Simulation summary

[DFT (r2SCAN)] amorphous multicomponent oxide with In, Ga and Zn cations in a mole ratio of 2:2:1, Ga atom (bonded to 4 O; 2.42 Å from the defect) at interstitial H (charge +1; as a hydroxyl; nearest metals Ga at 2.4 Å, Ga at 2.4 Å, In at 2.9 Å, In at 3.1 Å and Ga at 3.1 Å) (remark: not checked against measurements; a learned potential made the glass; without the cell's charged background, about 0.2 eV higher per unit of positive charge; with the core hole its sign may differ): Ga 1s BE shift (initial state only) vs. mean Ga BE of the defect-free film = 0.42 eV, initial-state chemical shift of the Ga 1s XPS binding energy from the same atom's defect-free value = 0.38 eV
[DFT (r2SCAN)] amorphous In-Ga-Zn oxide (In:Ga:Zn = 3:1:1), Ga atom (bonded to 4 O; 3.96 Å from the defect) at interstitial H (charge -1; as H on metal; nearest metals Zn at 1.7 Å, In at 1.9 Å, Zn at 2.5 Å, Ga at 3.0 Å and In at 3.1 Å) (remark: not checked against measurements; a learned potential made the glass; usually not the lowest form at this charge; without the cell's charged background, about 0.2 eV higher per unit of positive charge; with the core hole its sign may differ): Ga 1s BE shift (initial state only) vs. mean Ga BE of the defect-free film = 0.03 eV, initial-state chemical shift of the Ga 1s XPS binding energy from the same atom's defect-free value = 0.06 eV
[DFT (r2SCAN)] reduced-density amorphous InGaZnO4 (ρ = 5.53 g cm⁻³), Ga atom (neighbours O at 1.79, 1.80, 1.89 and 1.93 Å; nearest metal In at 3.04 Å), defect-free, melt-quenched sample 5 (remark: not checked against measurements; a learned potential made the glass): Ga 1s BE shift (initial state only) vs. mean Ga BE of the defect-free film = 0.54 eV
[DFT (r2SCAN)] amorphous Ga2O3, Ga atom (bonded to 5 O; 3.05 Å from the defect) at an O vacancy holding one H (charge +1; as H on metal; the missing O was bonded to 3 Ga; nearest metals Ga at 1.8 Å, Ga at 2.0 Å, Ga at 2.3 Å, Ga at 3.1 Å and Ga at 3.2 Å) (remark: not checked against measurements; a learned potential made the glass; without the cell's charged background, about 0.2 eV higher per unit of positive charge; with the core hole its sign may differ): Ga 1s BE shift (initial state only) vs. mean Ga BE of the defect-free film = 0.34 eV, initial-state chemical shift of the Ga 1s XPS binding energy from the same atom's defect-free value = 0.21 eV
[DFT (r2SCAN)] amorphous multicomponent oxide with In, Ga and Zn cations in a mole ratio of 3:1:2, Ga atom (bonded to 4 O; 3.38 Å from the defect) at an O vacancy holding one H (charge -1; as H on metal; the missing O was bonded to 2 In, 1 Ga and 1 Zn; nearest metals Zn at 1.9 Å, Ga at 2.0 Å, In at 2.1 Å, In at 2.4 Å and Ga at 3.4 Å) (remark: not checked against measurements; a learned potential made the glass; it may ionize in a larger cell; metals trap two of the electrons, and in HSE06 such forms are almost never as stable as charge +1; without the cell's charged background, about 0.2 eV higher per unit of positive charge; with the core hole its sign may differ): Ga 1s BE shift (initial state only) vs. mean Ga BE of the defect-free film = 0.50 eV, initial-state chemical shift of the Ga 1s XPS binding energy from the same atom's defect-free value = 0.17 eV
[DFT (r2SCAN)] amorphous multicomponent oxide with In, Ga and Zn cations in a mole ratio of 2:1:1, Ga atom (bonded to 4 O; 3.63 Å from the defect) at an O vacancy holding two H (charge 0; as two H on metals; the missing O was bonded to 3 In and 1 Zn; nearest metals In at 2.0 Å, In at 2.2 Å, In at 2.3 Å, Zn at 3.1 Å and Ga at 3.6 Å) (remark: not checked against measurements; a learned potential made the glass; with the core hole its sign may differ): Ga 1s BE shift (initial state only) vs. mean Ga BE of the defect-free film = -0.07 eV, initial-state chemical shift of the Ga 1s XPS binding energy from the same atom's defect-free value = -0.13 eV
[DFT (r2SCAN)] amorphous Ga-Zn oxide (Ga:Zn = 5:1), Ga atom (bonded to 5 O; 2.67 Å from the defect) at interstitial H (charge +1; as a hydroxyl; nearest metals Ga at 2.3 Å, Ga at 2.4 Å, Zn at 2.4 Å, Ga at 2.7 Å and Ga at 2.8 Å) (remark: not checked against measurements; a learned potential made the glass; without the cell's charged background, about 0.2 eV higher per unit of positive charge; with the core hole its sign may differ): Ga 1s BE shift (initial state only) vs. mean Ga BE of the defect-free film = 0.35 eV, initial-state chemical shift of the Ga 1s XPS binding energy from the same atom's defect-free value = -0.17 eV
[DFT (r2SCAN)] amorphous indium-gallium oxide (3:1 In:Ga), Ga atom (neighbours O at 1.80, 1.86 and 1.87 Å; H at 1.62 Å; nearest metal In at 3.01 Å; 1.62 Å from the defect) at an O vacancy holding one H (charge +1; as H on metal; the missing O was bonded to 1 In and 2 Ga; nearest metals Ga at 1.7 Å, In at 2.2 Å, Ga at 2.4 Å, Ga at 2.7 Å and Ga at 3.5 Å) (remark: not checked against measurements; a learned potential made the glass; without the cell's charged background, about 0.2 eV higher per unit of positive charge; with the core hole its sign may differ): Ga 1s BE shift (initial state only) vs. mean Ga BE of the defect-free film = 0.23 eV, initial-state chemical shift of the Ga 1s XPS binding energy from the same atom's defect-free value = 0.60 eV
[DFT (r2SCAN)] amorphous multicomponent oxide with In, Ga and Zn cations in a mole ratio of 1:2:1, Ga atom (neighbours O at 1.79, 1.80, 1.85 and 1.89 Å; nearest metal Ga at 2.90 Å; 2.4 Å from the defect) at interstitial H (charge +1; as a hydroxyl; nearest metals Ga at 2.4 Å, In at 2.6 Å, In at 2.7 Å, In at 2.9 Å and In at 3.0 Å) (remark: not checked against measurements; a learned potential made the glass; without the cell's charged background, about 0.2 eV higher per unit of positive charge; with the core hole its sign may differ): Ga 1s BE shift (initial state only) vs. mean Ga BE of the defect-free film = 0.02 eV, initial-state chemical shift of the Ga 1s XPS binding energy from the same atom's defect-free value = 0.29 eV
[DFT (r2SCAN)] amorphous multicomponent oxide with In, Ga and Zn cations in a mole ratio of 1:3:2, Ga atom (with a share of the trapped electrons; neighbours O at 1.88, 1.89 and 1.90 Å; nearest metal Ga at 2.48 Å; 1.66 Å from the defect) at an O vacancy holding one H (charge -1; as H on metal; the missing O was bonded to 1 In and 2 Ga; nearest metals Ga at 1.5 Å, Ga at 1.7 Å, In at 2.7 Å, Zn at 3.1 Å and In at 3.5 Å) (remark: not checked against measurements; a learned potential made the glass; metals trap two of the electrons, and in HSE06 such forms are almost never as stable as charge +1; without the cell's charged background, about 0.2 eV higher per unit of positive charge; with the core hole its sign may differ): Ga 1s BE shift (initial state only) vs. mean Ga BE of the defect-free film = 0.10 eV, initial-state chemical shift of the Ga 1s XPS binding energy from the same atom's defect-free value = -0.20 eV
[DFT (r2SCAN)] amorphous indium-gallium oxide (1:1 In:Ga), Ga atom (with a share of the trapped electrons; neighbours O at 1.87, 1.88 and 2.03 Å; nearest metal In at 2.68 Å; 3.89 Å from the defect) at interstitial H (charge -1; as a hydroxyl; nearest metals Ga at 2.4 Å, Ga at 2.5 Å, Ga at 2.5 Å, Ga at 2.8 Å and In at 2.9 Å) (remark: not checked against measurements; a learned potential made the glass; it may ionize in a larger cell; metals trap two of the electrons, and in HSE06 such forms are almost never as stable as charge +1; includes a lasting rearrangement of the glass; without the cell's charged background, about 0.2 eV higher per unit of positive charge; with the core hole its sign may differ): Ga 1s BE shift (initial state only) vs. mean Ga BE of the defect-free film = -0.45 eV, initial-state chemical shift of the Ga 1s XPS binding energy from the same atom's defect-free value = -0.18 eV
[DFT (r2SCAN)] amorphous multicomponent oxide with In, Ga and Zn cations in a mole ratio of 4:2:3, Ga atom (bonded to 4 O; 2.77 Å from the defect) at an O vacancy holding two H (charge +2; as one H on metal and a hydroxyl; the missing O was bonded to 3 In; nearest metals In at 2.0 Å, In at 2.2 Å, In at 2.2 Å, Ga at 3.0 Å and Zn at 3.1 Å) (remark: not checked against measurements; a learned potential made the glass; without the cell's charged background, about 0.2 eV higher per unit of positive charge; with the core hole its sign may differ): Ga 1s BE shift (initial state only) vs. mean Ga BE of the defect-free film = -0.07 eV, initial-state chemical shift of the Ga 1s XPS binding energy from the same atom's defect-free value = 0.46 eV
[DFT (r2SCAN)] amorphous multicomponent oxide with In, Ga and Zn cations in a mole ratio of 3:2:1, Ga atom (bonded to 4 O; 3.81 Å from the defect) at an O vacancy holding one H (charge +1; as H on metal; the missing O was bonded to 3 In and 1 Ga; nearest metals In at 1.9 Å, In at 2.2 Å, In at 2.6 Å, Ga at 2.7 Å and In at 3.8 Å) (remark: not checked against measurements; a learned potential made the glass; without the cell's charged background, about 0.2 eV higher per unit of positive charge; with the core hole its sign may differ): Ga 1s BE shift (initial state only) vs. mean Ga BE of the defect-free film = 0.13 eV, initial-state chemical shift of the Ga 1s XPS binding energy from the same atom's defect-free value = 0.00 eV
[DFT (r2SCAN)] amorphous multicomponent oxide with In, Ga and Zn cations in a mole ratio of 1:4:1, Ga atom (bonded to 5 O; 3.45 Å from the defect) at an O vacancy (charge +2; the missing O was bonded to 1 In and 2 Ga; nearest metals In at 2.2 Å, Ga at 2.7 Å, Ga at 2.8 Å, In at 3.3 Å and Ga at 3.5 Å) (remark: not checked against measurements; a learned potential made the glass; without the cell's charged background, about 0.2 eV higher per unit of positive charge; with the core hole its sign may differ): Ga 1s BE shift (initial state only) vs. mean Ga BE of the defect-free film = -0.41 eV, initial-state chemical shift of the Ga 1s XPS binding energy from the same atom's defect-free value = 0.07 eV
[DFT (r2SCAN)] amorphous multicomponent oxide with In, Ga and Zn cations in a mole ratio of 1:1:2, Ga atom (bonded to 4 O; 3.60 Å from the defect) at interstitial H (charge +1; as a hydroxyl; nearest metals Ga at 2.3 Å, Zn at 2.4 Å, Ga at 2.7 Å, Zn at 2.9 Å and Ga at 3.6 Å) (remark: not checked against measurements; a learned potential made the glass; without the cell's charged background, about 0.2 eV higher per unit of positive charge; with the core hole its sign may differ): Ga 1s BE shift (initial state only) vs. mean Ga BE of the defect-free film = 0.34 eV, initial-state chemical shift of the Ga 1s XPS binding energy from the same atom's defect-free value = 0.28 eV
[DFT (r2SCAN)] amorphous In-Ga-Zn oxide (In:Ga:Zn = 1:3:6), Ga atom (bonded to 4 O; 3.52 Å from the defect) at an O vacancy holding two H (charge +2; as one H on metal and a hydroxyl; the missing O was bonded to 1 In, 1 Ga and 2 Zn; nearest metals Ga at 1.9 Å, Zn at 2.0 Å, Zn at 2.2 Å, In at 3.1 Å and Ga at 3.5 Å) (remark: not checked against measurements; a learned potential made the glass; without the cell's charged background, about 0.2 eV higher per unit of positive charge; with the core hole its sign may differ): Ga 1s BE shift (initial state only) vs. mean Ga BE of the defect-free film = 0.38 eV, initial-state chemical shift of the Ga 1s XPS binding energy from the same atom's defect-free value = 0.10 eV
[DFT (r2SCAN)] amorphous indium-gallium oxide (1:5 In:Ga), Ga atom (bonded to 4 O; to 5 O without the defect; 3.46 Å from the defect) at an O vacancy holding two H (charge 0; as two H on metals; the missing O was bonded to 1 In and 3 Ga; nearest metals Ga at 2.1 Å, Ga at 2.1 Å, In at 2.3 Å, Ga at 2.8 Å and In at 3.5 Å) (remark: not checked against measurements; a learned potential made the glass; with the core hole its sign may differ): Ga 1s BE shift (initial state only) vs. mean Ga BE of the defect-free film = 0.09 eV, initial-state chemical shift of the Ga 1s XPS binding energy from the same atom's defect-free value = -0.04 eV
[DFT (r2SCAN)] amorphous multicomponent oxide with In, Ga and Zn cations in a mole ratio of 2:3:1, Ga atom (bonded to 4 O; 3.73 Å from the defect) at interstitial H (charge -1; as a hydroxyl; nearest metals Ga at 2.4 Å, In at 2.6 Å, Ga at 2.6 Å, In at 3.0 Å and Zn at 3.1 Å) (remark: not checked against measurements; a learned potential made the glass; metals trap two of the electrons, and in HSE06 such forms are almost never as stable as charge +1; without the cell's charged background, about 0.2 eV higher per unit of positive charge; with the core hole its sign may differ): Ga 1s BE shift (initial state only) vs. mean Ga BE of the defect-free film = -0.41 eV, initial-state chemical shift of the Ga 1s XPS binding energy from the same atom's defect-free value = -0.39 eV
[DFT (r2SCAN)] amorphous multicomponent oxide with In, Ga and Zn cations in a mole ratio of 5:1:3, Ga atom (with a share of the trapped electrons; neighbours O at 1.85, 1.89 and 1.90 Å; nearest metal In at 2.67 Å; 5.32 Å from the defect) at interstitial H (charge -1; as a hydroxyl; nearest metals Ga at 2.4 Å, In at 2.4 Å, In at 2.7 Å, Ga at 2.9 Å and In at 2.9 Å) (remark: not checked against measurements; a learned potential made the glass; the structure isn't a minimum in HSE06; metals trap two of the electrons, and in HSE06 such forms are almost never as stable as charge +1; includes a lasting rearrangement of the glass; without the cell's charged background, about 0.2 eV higher per unit of positive charge; with the core hole its sign may differ): Ga 1s BE shift (initial state only) vs. mean Ga BE of the defect-free film = 0.22 eV, initial-state chemical shift of the Ga 1s XPS binding energy from the same atom's defect-free value = 0.27 eV
[DFT (r2SCAN)] amorphous indium-gallium oxide (1:2 In:Ga), Ga atom (bonded to 5 O; 2.61 Å from the defect) at an O vacancy (charge +2; the missing O was bonded to 1 In and 2 Ga; nearest metals Ga at 2.1 Å, In at 2.1 Å, Ga at 2.2 Å, Ga at 2.6 Å and Ga at 3.4 Å) (remark: not checked against measurements; a learned potential made the glass; includes a lasting rearrangement of the glass; without the cell's charged background, about 0.2 eV higher per unit of positive charge; with the core hole its sign may differ): Ga 1s BE shift (initial state only) vs. mean Ga BE of the defect-free film = 0.44 eV, initial-state chemical shift of the Ga 1s XPS binding energy from the same atom's defect-free value = 0.15 eV